Calculated properties

Task: estimate the r2SCAN+rVV10 result for C2H12MoN6O4 (P21/m).
Answer: average volume per atom 9.3 Å3/atom

Task: estimate the r2SCAN+rVV10 result for rhombohedral rubidium lithium plutonium iodide (RbLi₂PuI₆) (R3, No. 146).
Answer: average volume per atom 38.2 Å3/atom